First-principles data

Crystal; Case; Theory; Remark; Result
MoSe2 (2H polytype, P63/mmc) containing 6.7×10²⁰ W atoms per cm³ on 4.17% of its Mo lattice sites; bulk layered crystal, periodic array of neutral dopants, at the undoped r2SCAN+rVV10 lattice, no spin-orbit coupling; r²SCAN on r²SCAN+rVV10 geometries; not checked against measurements; dopant scattering potential for electrons (rms matrix element times cell volume, between states 0.63 Å⁻¹ apart and 0.01 eV from the band edge) 6 eV Å³
As-substituted GaN (P63mc, N-site dopant fraction 1.39%, dopant density 6.1×10²⁰ cm⁻³); periodic array of neutral dopants, at the undoped r2SCAN lattice, no spin-orbit coupling; LAK on r²SCAN geometries; not checked against measurements; dopant scattering potential for electrons (rms matrix element times cell volume, between states 0.40 Å⁻¹ apart and 0.65 eV from the band edge) 30 eV Å³
rutile GeO2 (P42/mnm) doped with Sb on 6.25% of the Ge sites (2.2×10²¹ cm⁻³); periodic array of neutral dopants, at the undoped r2SCAN lattice, no spin-orbit coupling; LAK on r²SCAN geometries; not checked against measurements; dopant scattering potential for electrons (rms matrix element times cell volume, between states 0.90 Å⁻¹ apart and 1.89 eV from the band edge) 87 eV Å³
Sn-doped InN (P63mc, 6.25% of In sites substituted, 2.0×10²¹ cm⁻³); periodic array of neutral dopants, at the undoped r2SCAN lattice, no spin-orbit coupling; TASK on r²SCAN geometries; not checked against measurements; dopant scattering potential for electrons (rms matrix element times cell volume, between states 0.55 Å⁻¹ apart and 1.44 eV from the band edge) 52 eV Å³
Si3Ge:Sn (P-4m2, [Sn] = 3.8×10²⁰ cm⁻³, 1.04% of Si sites); ordered alloy, periodic array of neutral dopants, site beside 2 Si and 2 Ge, at the undoped r2SCAN lattice, site symmetry mm2, no spin-orbit coupling; r2SCAN meta-GGA; "not checked against measurements; another form is close in energy, and other methods may prefer it"; dopant scattering potential for electrons (rms matrix element times cell volume, between states 0.57 Å⁻¹ apart and 0.21 eV from the band edge) 19 eV Å³
cubic SrTiO3 (Pm-3m) with Ce on 6.25% of the Sr sites (1.0×10²¹ cm⁻³); periodic array of neutral dopants, at the undoped r2SCAN lattice, no spin-orbit coupling; LAK on r²SCAN geometries; "not checked against measurements; forms that distort the whole host were lower"; dopant scattering potential for electrons (rms matrix element times cell volume, between states 0.80 Å⁻¹ apart and 0.09 eV from the band edge) 8 eV Å³
anatase TiO2 (I41/amd) with a 1.56% Sb fraction on the Ti sublattice (4.6×10²⁰ cm⁻³); periodic array of neutral dopants, at the undoped r2SCAN lattice, no spin-orbit coupling; LAK on r²SCAN geometries; not checked against measurements; dopant scattering potential for electrons (rms matrix element times cell volume, between states 0.66 Å⁻¹ apart and 0.12 eV from the band edge) 36 eV Å³
MoS2 (2H polytype, P63/mmc) containing 7.7×10²⁰ Te atoms per cm³ on 2.08% of its S lattice sites; bulk layered crystal, periodic array of neutral dopants, at the undoped r2SCAN+rVV10 lattice, no spin-orbit coupling; HSE06 on r²SCAN+rVV10 geometries; not checked against measurements; dopant scattering potential for electrons (rms matrix element times cell volume, between states 1.32 Å⁻¹ apart and 0.00 eV from the band edge) 59 eV Å³
AlAs (F-43m) with S on 6.25% of the As sites (1.4×10²¹ cm⁻³); periodic array of neutral dopants, at the undoped r2SCAN lattice, no spin-orbit coupling; LAK on r²SCAN geometries; not checked against measurements; dopant scattering potential for electrons (rms matrix element times cell volume, between states 1.11 Å⁻¹ apart and 0.00 eV from the band edge) 37 eV Å³